Simulation summary

| crystal | system | functional | remark | log10 of the defect's diffusivity in cm²/s (charge +1, at 100 °C) | log10 of the defect's diffusivity in cm²/s (charge +1, at 200 °C) | log10 of the defect's diffusivity in cm²/s (charge +1, at 300 °C) | log10 of the defect's diffusivity in cm²/s (charge +1, at 400 °C) |
|---|---|---|---|---|---|---|---|
| hydrogen interstitial (H_i) in a-In-Ga-Zn-O with In:Ga:Zn = 5:1:3 | 168-atom supercell, sample 3 | DD-PBE0 + transition-state theory with r2SCAN prefactors | a learned potential made the glass; the activation energy is too high, to judge by measurements | -18.6 | -15.1 | -12.8 | -11.2 |